Calculated properties

compound; space group; case; theory; remark; energy of substitution [eV]
Ge₄IrRh₃Y₂; #21; In incorporated on the Ge sublattice (next to 1 Ge and 4 Rh), 1 in 12; r2SCAN; -; 1.16
FeIrNbNi; #47; Li incorporated on the Ni sublattice, 1 in 8; MACE-MPA-0 (machine-learned potential); -; 1.10
AlB2-type B₂Mg; -; F incorporated on the B sublattice, 1 in 48; PBEsol; -; -1.23
2H-TaSe2; P63/mmc; Fe substituting for Ta, 1 in 8; r2SCAN+rVV10; -; 2.06
Fe₄Mn₃; #146; Ru incorporated on the Fe sublattice (site 2 of 2), 1 in 20; r2SCAN; doubtful: the cells may differ in a second way, such as a distortion that only some of them made, so their differences needn't come from the stated change; -4.96
Hf4Ir3Cu; I4/mmm; Mn substituting for Ir (8-fold site), 1 in 12; PET-OMat-S (machine-learned potential); -; 1.66
PtSn₃Sr₃; #2; Al incorporated on the Sn sublattice (next to 1 Pt and 1 Sn), 1 in 12; HSE06; -; 0.87
AuCrPd₂; #123; Pt incorporated on the Au sublattice, 1 in 8; PET-OMat-S (machine-learned potential); -; -0.21
Ag₆SbSn; #123; Ga incorporated on the Sn sublattice, 1 in 4; r2SCAN+SOC; doubtful: it includes the strain energy of another functional's geometry; 0.03
hexagonal perovskite Ba₅O₁₅Ta₄; -; Ir incorporated on the Ta sublattice (3-fold site), 1 in 4; SevenNet-0 (machine-learned potential); -; 8.36
PtN2; Pa-3; V substituting for Pt, 1 in 8; r2SCAN-L; -; -1.28
α-B₂Mo; -; Br incorporated on the B sublattice, 1 in 16; r2SCAN; -; 6.07
La₄NiPt₃; #25; Pd incorporated on the Ni sublattice, 1 in 4; PBEsol; -; -1.04
rocksalt CTa; -; Al incorporated on the Ta sublattice, 1 in 16; vdW-DF-cx; doubtful: it includes the strain energy of another functional's geometry; 1.81
Au₂BiSr₂; #127; In incorporated on the Au sublattice, 1 in 12; PBEsol; -; 0.65
AuN₂SbTi₄; #187; Pb incorporated on the Sb sublattice, 1 in 4; PBEsol; -; 0.50